Calculated properties

r2SCAN+rVV10 predicts that InSbS₃ (Pnma) has a V/N of 26 Å^3/atom.
r²SCAN predicts that Al₂Si₂O₇ (P1̄) has a V/N of 10 Å^3/atom.